Simulation summary

| compound | space group | case | theory | result |
|---|---|---|---|---|
| trigonal CsScMnI$_6$ | P312 | (0001) in-plane biaxial strain of -3% | PBEsol+DMFT | largest long-lived d-shell local moment in the paramagnetic state 4.833 Bohr magnetons; largest equal-time local magnetic moment of any d shell 4.850 Bohr magnetons |
| tetragonal Ba$_2$MnTeO$_6$ | P4/mmm | P4/mmm ordering, 33% unlike pairs | PBEsol+DMFT | largest long-lived d-shell local moment in the paramagnetic state 4.171 Bohr magnetons; largest equal-time local magnetic moment of any d shell 4.271 Bohr magnetons |
| cubic TaCoPtAl | F$\bar{4}$3m | - | PBEsol+DMFT | largest long-lived d-shell local moment in the paramagnetic state 0.857 Bohr magnetons; largest equal-time local magnetic moment of any d shell 1.535 Bohr magnetons; quasiparticle mass renormalisation 1.998 |
| tetragonal Rh$_3$NiAl$_4$ | P4/mmm | - | PBEsol+DMFT | largest long-lived d-shell local moment in the paramagnetic state 0.080 Bohr magnetons; largest equal-time local magnetic moment of any d shell 1.117 Bohr magnetons; quasiparticle mass renormalisation 1.141 |
| orthorhombic Zr$_2$TiPt$_4$Si$_4$ | Immm | - | PBEsol+DMFT | largest long-lived d-shell local moment in the paramagnetic state 0.219 Bohr magnetons; largest equal-time local magnetic moment of any d shell 1.628 Bohr magnetons; quasiparticle mass renormalisation 1.107 |
| monoclinic PdMoO$_4$ | P2/c | - | PBEsol+DMFT | largest long-lived d-shell local moment in the paramagnetic state 1.387 Bohr magnetons; largest equal-time local magnetic moment of any d shell 1.588 Bohr magnetons |
| orthorhombic Co$_2$PtSnGe | Amm2 | pressure: 6 GPa | PBEsol+DMFT | largest long-lived d-shell local moment in the paramagnetic state 0.740 Bohr magnetons; largest equal-time local magnetic moment of any d shell 1.535 Bohr magnetons; quasiparticle mass renormalisation 2.353 |
| tetragonal Hf$_2$CrPt | P4/mmm | - | PBEsol+DMFT | largest long-lived d-shell local moment in the paramagnetic state 0.631 Bohr magnetons; largest equal-time local magnetic moment of any d shell 2.003 Bohr magnetons; quasiparticle mass renormalisation 1.383 |